{"formula": "CaNi₄Zn", "sg": "Cmmm", "xc": "r2SCAN", "shear modulus [GPa]": 63, "modulus of elasticity in tension [GPa]": 162}
{"formula": "PbLaCuS₃", "sg": "Pnma", "xc": "r2SCAN", "formation energy per atom [eV/atom]": -1.34}
{"formula": "BaMgO₂", "sg": "P3₁21", "xc": "HSE06", "calculated minimum vertical gap between the valence and conduction bands [eV]": 4.82, "calculated band gap with SOC [eV]": 4.71}
{"formula": "D022 niobium trialuminide", "xc": "r2SCAN+rVV10", "calculated band gap E_g [eV]": 0.00, "experiment": "NbAl3 (tI8 (Al3Ti type), I4/mmm): band gap 0 eV (a metal, no gap)"}
{"formula": "La2Pd2O5", "sg": "P42/m", "case": "ion: Li, by: interstitial, directions: 1", "xc": "HSE06 (on a learned potential's structures, which DFT didn't relax again where its forces were small, with any size correction from that potential's own relaxations, and in HSE06's lattice)", "HSE06 migration barrier of interstitial Li along the lowest-energy path [eV]": 2.439}
{"formula": "Fe3GaGe2", "sg": "P6/mmm", "case": "double counting: fixed, kelvin: 600", "xc": "r2SCAN+DMFT at 600 K with a fixed double counting, paramagnetic", "charge gap of the paramagnetic DMFT solution [eV]": 0.0, "largest dynamically screened local magnetic moment along a single axis in the paramagnetic phase (DMFT) [μ_B]": 1.22, "maximum DMFT instantaneous local moment √⟨m_z²⟩ [μ_B]": 2.03}
{"formula": "Cu₁₆CoMo₇O₃₂", "sg": "P1", "xc": "r2SCAN", "bulk modulus K [GPa]": 47}
{"formula": "VCrCo₆", "sg": "P-6m2", "xc": "r2SCAN", "largest atom-resolved magnetic moment [μ_B]": 2.57, "magnetization [T]": 0.46, "magnitude of the spin polarisation P at the Fermi energy [%]": 64}